First-principles data

formula & space group & theory & result \\
\hline
orthorhombic Nb$_{3}$Rh$_{2}$Ir$_{3}$ & Immm, no. 71 & r2SCAN meta-GGA & N(E$_{F}$) including spin-orbit coupling 0.78 per eV per atom; cohesive energy per atom with spin-orbit coupling (SOC) 6.63 eV/atom \\
Cu3Au-type Ni$_{3}$Sn & - & r2SCAN meta-GGA & ε″ (interband, 3 eV) 8.7; ε″ (interband, 5 eV) 8.6 \\
orthorhombic Rh$_{2}$Be$_{7}$ & Cmcm, no. 63 & r2SCAN meta-GGA & abs. cross section per particle volume (small sphere in water, 400–700 nm) 18 μm²/μm³; abs. cross section per particle volume (small sphere in water, 700–1350 nm) 4.8 μm²/μm³ \\
orthorhombic BaCu$_{3}$Zn$_{2}$ & Cmcm, no. 63 & r2SCAN meta-GGA & 44 component of the elastic stiffness tensor in Voigt notation 40.0 GPa; 55 component of the elastic stiffness tensor in Voigt notation 27.2 GPa; 66 component of the elastic stiffness tensor in Voigt notation 17.5 GPa \\
triclinic TlNpH$_{2}$Br$_{8}$ & P-1, no. 2 & r2SCAN+rVV10 shifted to the HSE06 gap & refractive index n at 34° from [010] (λ = 589 nm) 2.25; refractive index at 589 nm in a direction 47° from the a axis 2.35; refractive index at 589 nm in a direction 57° from the a axis 2.47 \\
tetragonal LaRuGa$_{5}$ & P4/mmm, no. 123 & r2SCAN meta-GGA & wavelength of the dip in R(λ) 570 nm; reflectance R(λ$_{dip}$) 50 % \\
orthorhombic Ti$_{2}$ZnN & Cmcm, no. 63 & r2SCAN meta-GGA & reflectance at 450 nm 50 %; reflectance at 550 nm 53 %; reflectance at 633 nm 52 %; reflectance at 650 nm 53 % \\
orthorhombic Sr$_{3}$FeN$_{3}$ & Cmcm, no. 63 & r2SCAN shifted to the HSE06 gap & refractive index along the a axis at 589 nm 2.31; index of refraction along b at a wavelength of 589 nm 2.34; real part of the refractive index for E ∥ c at 589 nm 2.52 \\
monoclinic CdBi$_{2}$ & C2/m, no. 12 & r2SCAN+rVV10 & abs. cross section per particle volume (small sphere in water, 400–700 nm) 9.5 μm²/μm³; abs. cross section per particle volume (small sphere in water, 700–1350 nm) 2.3 μm²/μm³ \\
monoclinic Ba$_{3}$CuTi$_{2}$O$_{8}$ & C2/m, no. 12 & r2SCAN meta-GGA & density of states effective mass for electrons 20 m0; 300 K effective density of conduction-band states N$_{C}$ 2.2e+21 cm^-3; energy difference from the first conduction band to the next with the same spin 2.88 eV; energy of the opposite-spin conduction band minimum above the CBM 2.85 eV; DOS effective mass m*$_{DOS}$ (holes) 20 m0; 300 K effective density of valence-band states N$_{V}$ 2.3e+21 cm^-3 \\
cubic HfPtSi & F-43m, no. 216 & r2SCAN meta-GGA & cohesive energy per atom with spin-orbit coupling (SOC) 6.39 eV/atom \\
tetragonal Zn$_{9}$Ga$_{2}$Al & P4/mmm, no. 123 & r2SCAN meta-GGA & ε″ (interband, 3 eV) 10; ε″ (interband, 5 eV) 1.5 \\
monoclinic Tl$_{2}$Au$_{2}$ThTe$_{4}$ & C2/m, no. 12 & r2SCAN+rVV10 & density of states effective mass for electrons 1.2 m0; 300 K effective density of conduction-band states N$_{C}$ 3.1e+19 cm^-3; energy separation to the next conduction band 0.46 eV; effective mass of a hole (m*$_{h}$) 1.3 m0; DOS effective mass m*$_{DOS}$ (holes) 1.6 m0; 300 K effective density of valence-band states N$_{V}$ 4.9e+19 cm^-3 \\
Sc3RhGa3Si2 & P-62m & r2SCAN meta-GGA & ρλ product along the least favorable axis 32.1 ×10⁻¹⁶ Ω m² \\
SrRh4Bi12 & Im-3 & r2SCAN+rVV10 & Rh 4d orbital occupancy per atom 8.4; DOS-weighted average of E − E$_{F}$ over occupied Rh 4d states -2.79 eV; Bi 6s orbital occupancy per atom 1.8; DOS-weighted average of E − E$_{F}$ over occupied Bi 6s states -11.20 eV; Bi 6p orbital occupancy per atom 3.2; DOS-weighted average of E − E$_{F}$ over occupied Bi 6p states -3.08 eV \\
ZnCoGe2O6 & P21/c & r2SCAN+U & density of states effective mass for electrons 0.33 m0; 300 K effective density of conduction-band states N$_{C}$ 4.8e+18 cm^-3; energy difference from the first conduction band to the next with the same spin 1.32 eV; effective mass of a hole (m*$_{h}$) 15 m0; DOS effective mass m*$_{DOS}$ (holes) 8.5 m0; 300 K effective density of valence-band states N$_{V}$ 6.2e+20 cm^-3 \\
LaNiPdSnAs & P4/nmm & r2SCAN meta-GGA & partial DOS of As 4s states at E$_{F}$ per eV and As atom 0.059; partial DOS of As 4p states at E$_{F}$ per eV and As atom 0.26 \\
C22H18CoN2O10 & P-1 & r2SCAN+rVV10 & 24 component of the elastic stiffness tensor in Voigt notation -37.7 GPa; 25 component of the elastic stiffness tensor in Voigt notation 11.6 GPa; 26 component of the elastic stiffness tensor in Voigt notation -2.8 GPa; 34 component of the elastic stiffness tensor in Voigt notation -30.0 GPa; 35 component of the elastic stiffness tensor in Voigt notation 14.4 GPa; 36 component of the elastic stiffness tensor in Voigt notation 0.1 GPa \\
tetragonal Sr$_{2}$Ir$_{3}$PdSi$_{4}$ & P-4m2, no. 115 & r2SCAN meta-GGA & enthalpy of formation -0.83 eV/atom \\
orthorhombic Sr$_{2}$AgSi$_{3}$ & Fmmm, no. 69 & r2SCAN meta-GGA & incompressibility 62 GPa \\
monoclinic MoNiPt$_{6}$ & C2/m, no. 12 & r2SCAN meta-GGA & ρλ product along the least favorable axis 14.0 ×10⁻¹⁶ Ω m²; current spin polarization 14 % \\
trigonal AcMnIO$_{6}$ & P312, no. 149 & r2SCAN meta-GGA & EFG V$_{zz}$ (I) -0.043 ×10²¹ V/m²; (V$_{xx}$ − V$_{yy}$)/V$_{zz}$ at the I site 0.56; unsigned quadrupole coupling constant (QCC) of I 0.711 MHz; highest nuclear quadrupole resonance frequency of iodine 0.202 MHz; EFG V$_{zz}$ (O) 13.8 ×10²¹ V/m²; (V$_{xx}$ − V$_{yy}$)/V$_{zz}$ at the O site 0.18 \\
Ca2MgPt4Ga3 & P-4m2 & r2SCAN meta-GGA & reflectance at 450 nm 53 %; reflectance at 550 nm 64 %; reflectance at 633 nm 65 %; reflectance at 650 nm 66 % \\
Ac2HgF8 & C2/m & HSE06 hybrid DFT & theoretical energy band gap 5.42 eV \\
orthorhombic YCrS$_{3}$ & Pnma, no. 62 & HSE06 hybrid DFT & theoretical energy band gap 1.16 eV \\
tetragonal KTbTe$_{4}$ & P4/nbm, no. 125 & r2SCAN+rVV10 & m* of holes parallel to the (001) plane 0.26 m0; m*$_{h}$,∥c 19 m0 \\
Ti2ZnC & R-3m & r2SCAN meta-GGA & ε′(633 nm) 2.4; imaginary permittivity ε″ at 633 nm 15 \\
tetragonal ThCu$_{4}$Si$_{3}$ & P4/mmm, no. 123 & r2SCAN meta-GGA & unsigned quadrupole coupling constant (QCC) of Cu 9.54 MHz; highest nuclear quadrupole resonance frequency of copper 4.89 MHz \\
cubic Hg$_{3}$OCl$_{4}$ & P2$_{1}$3, no. 198 & r2SCAN meta-GGA & elastic shear modulus 7.7 GPa; Young's modulus of elasticity 20.6 GPa; Poisson's ratio 0.34; calculated density 6.24 g/cm³; bulk modulus B 21.8 GPa; universal anisotropy index A^U 0.56 \\
Hf4ZnC2P & P-6m2 & r2SCAN meta-GGA & mean atomic volume 15.8 Å³ per atom \\
MgPd8P2 & C2/m & r2SCAN meta-GGA & enthalpy of formation -0.53 eV/atom \\
monoclinic Na$_{2}$AgGdBr$_{6}$ & C2, no. 5 & r2SCAN+rVV10 & enthalpy of formation -1.63 eV/atom \\